Ca₂TiGeO₆ (space group I4/m) / MS2 / volume 10.8 Å³/atom
PbCdTeSe (space group P4/mmm) / r2SCAN / density 7.482 g/cm³ / mean distance to the nearest neighbour 2.999 Å / lattice constant a 4.412 Å / lattice constant c 5.998 Å / mean distance from the Pb site to its 6 nearest neighbours 3.080 Å
TiInSn (space group Cmcm) / PET-MAD-S 1.6 (machine-learned potential) / energy of formation -0.17 eV/atom
Sc2FeGaC (space group P4/mmm) / r2SCAN / volume 14.9 Å³/atom
FrCu₃S₂ (space group P3̄m1) / PET-MAD-S 1.6+D3(BJ) (machine-learned potential) (remark: doubtful: it relaxed to a cell whose proportions differ from the given one's by over 8%) / volume 27.2 Å³/atom
SnB₂VO₆ (space group R3̄) / r2SCAN / net moment 0.10 μB/atom
V₆InSn (space group Pm3̄) / SevenNet-l3i5 (machine-learned potential) / lowest optical phonon at the zone centre (negative if imaginary) 93.61 cm⁻¹
La₅As₄Bi (space group I4/mmm), [110] axis strained by -3%, remaining dimensions unchanged / SevenNet-0 (machine-learned potential) / energy relative to the unstrained cell 11.96 meV/atom / uniaxial stress, positive in tension -4.351 GPa